Computed values

DFT-r2SCAN gives the point defect Se_O (site 4 of 4) in La2ZnO4 (space group P-1, no. 2) (1 in 16) a computed largest energy gap near the Fermi level of 3.208 eV and a computed HOMO-LUMO energy gap ΔE_HL of 3.208 eV.
SOGGA gives a neutral H interstitial in Zr2Cu2Ga3 (space group P21/m) (28-atom cell, from the pure elements) (remark: doubtful: it includes the strain energy of another functional's geometry) a formation energy E_f of -0.31 eV.
PET-OMat-S (machine-learned potential) gives the neutral point defect Mo_V (next to 2 S and 4 Se) in MoVS3Se (space group Pmm2, no. 25) (24-atom cell, from the pure elements) (remark: doubtful: it includes the strain energy of another functional's geometry) a formation energy E_f of -0.05 eV.
DFT-HSE06 predicts that the point defect Hf_Ti (14-fold site) in Ti4Ru5Al (space group P4/mmm, no. 123) (5% Hf) has a DOS within ~0.4 eV of E_F of 0.181 states/eV per atom.
DFT-HSE06 gives In substituting for Pb in SrCaPb (space group Pnma) (1 in 8) (remark: doubtful: the moment doesn't fit the electron count, so bands are partly filled on this k-mesh) a computed HOMO-LUMO energy gap ΔE_HL of 0.000 eV, a total spin magnetic moment of the cell of 0.750 μB and a maximum spin magnetic moment on a single atom of 0.191 μB.
DFT-r2SCAN gives LiFeAl2O6 (space group C2/m) (remark: not the ground state) a magnetization M of 0.30 μB per atom.
DFT-r2SCAN gives a neutral Ni vacancy in LiNiH3 (space group Pm-3m) (40-atom cell) an average outward movement of the atoms coordinating the defect site of 0.101 Å and a maximum displacement of a host atom from its unrelaxed position of 0.114 Å.
SevenNet-l3i5 (machine-learned potential) predicts that the neutral point defect Ga_i in La2Au4Ga3Sb (space group P-4m2, no. 115) (30-atom cell, from the pure elements) (remark: doubtful: it relaxed to a cell whose proportions differ from the given one's by over 8%) has a formation energy E_f of 1.04 eV.
DFT-PBEsol gives the point defect Bi_V in A15 V3Co (1 in 24) (remark: doubtful: the average over energy may be far from the value at the Fermi level itself, and can even change the other way) a DOS within ~0.4 eV of E_F of 1.052 states/eV per atom.
DFT-r2SCAN gives BaMo3Te3 (space group P63/m, no. 176) a DOS within ~0.4 eV of E_F of 0.522 states/eV per atom, a Hill shear modulus of 29.91 GPa, a VRH Young's modulus of 75.15 GPa, a C11 of 68.06 GPa, a C12 of 32.25 GPa and a C13 of 30.38 GPa.
PET-MAD-S 1.6 (machine-learned potential) predicts that the neutral point defect As_In (site 3 of 4) in In8P7As (space group Pmmm, no. 47) (32-atom cell, from the pure elements) has a formation energy E_f of 0.68 eV.
DFT-HSE06 predicts that MgCd2S2Se (space group Cm, no. 8) has a length of lattice vector a of 7.221 Å, a cell length b of 4.168 Å, a unit-cell edge length c of 10.25 Å, a crystal density of 4.224 g/cm^3, an average nearest-neighbor distance ⟨d_NN⟩ of 2.537 Å and a mean separation ⟨d⟩ between selenium and its 4 closest neighbors of 2.605 Å.
TASK gives an YAgOSe(11-20) slab (space group R-3m, no. 166) (9.9 Å film) an EA of 3.09 eV.
DFT-PBEsol predicts that the neutral point defect V_Ta (6-fold site) in Zr2Ta4C5Si (space group Pm, no. 6) (24-atom cell) has a DOS within ~0.4 eV of E_F of 0.307 states/eV per atom.
DFT-PBEsol gives the (11-20) surface of Ru5Co2 (space group R-3m) (4.0 Å film) a WF of 4.47 eV.
r2SCAN+D3(BJ)-ATM gives a NaTaN2(110) slab (space group I-42d, no. 122) (11.3 Å film) a surface formation energy of 2.15 J/m2.